Calculated properties

Σ67 (776)[1-10] symmetric tilt grain boundary in bcc Ta by r2SCAN (remark: may depend on the cell's size) -> shortest Ta-Ta distance 2.55 Å